{"formula": "CoFeGe2Sc", "sg": "No. 119", "case": "Zn(Fe), 1/5 substitution", "xc": "r2SCAN+rVV10", "substitution energy [eV]": 0.09}
{"formula": "BaIn4Ir", "sg": "No. 51", "case": "Ga(In) (next to 2 Ir), 1/16 substitution", "xc": "r2SCAN+SOC", "density of states within about 0.4 eV of the Fermi energy [states/eV per atom]": 0.344}